DFT results

SiGe2N4 [#74] / PBEsol / Ge–neighbour distance averaged over the 4 closest atoms: 1.924 angstrom
SiGe3N4O2 [P1] / PBE / Ge–neighbour distance averaged over the 4 closest atoms: 1.831 angstrom